SrPbMo2O8 (I-4m2) was studied in r²SCAN, where its energy offset between the first and second valence bands equals 0.54 eV.

BiAsTe$_3$ (P2$_1$/m) was studied in r²SCAN+rVV10, where its energy offset between the first and second valence bands equals 0.16 eV.

the barium tin fluoride BaSnF₆ (R-3, rhombohedral) was studied in r²SCAN, where its energy offset between the first and second valence bands equals 0.00 eV.

Mg$_3$K$_2$O$_4$ (C2/c) was studied in r²SCAN, where its energy offset between the first and second valence bands equals 0.00 eV.

Ag$_2$Y$_3$KSe$_6$ (C2/m) was studied in r²SCAN+rVV10, where its energy offset between the first and second valence bands equals 0.14 eV.

Within r²SCAN+rVV10, CdNa$_2$TeS (P3m1) is found to have an energy offset between the first and second valence bands of 0.00 eV.

C$_{12}$H$_{12}$BrP (C2/m) was studied in r²SCAN+rVV10, where its energy offset between the first and second valence bands equals 0.01 eV.

Li$_2$ZnGeO$_4$ (lithium zinc orthogermanate) (Pc) was studied in r²SCAN, where its energy offset between the first and second valence bands equals 0.01 eV.

Within r²SCAN+rVV10, K3NaMg2Cl8 (P-3m1) is found to have an energy offset between the first and second valence bands of 0.03 eV.

Within r²SCAN+rVV10, C₉H₁₄AgN₅S₃ (P6₃/m, #176) is found to have an energy offset between the first and second valence bands of 0.00 eV.

Within r²SCAN+rVV10, NH4SbO2 (P21/c) is found to have an energy offset between the first and second valence bands of 0.01 eV.

V$_2$O$_9$Se$_2$ (P2$_1$/c) was studied in r²SCAN, where its energy offset between the first and second valence bands equals 0.00 eV.

Within r²SCAN+rVV10, Cs$_3$Br$_2$F (Cmcm) is found to have an energy offset between the first and second valence bands of 0.25 eV.

VSbO$_5$ (C2/c) was studied in r²SCAN, where its energy offset between the first and second valence bands equals 0.31 eV.

Na2Cd(SO4)2 (C2/c) was studied in r²SCAN, where its energy offset between the first and second valence bands equals 0.00 eV.

Within r²SCAN+rVV10, C$_{18}$H$_{14}$Cl$_2$N$_2$Zn (P-1) is found to have an energy offset between the first and second valence bands of 0.00 eV.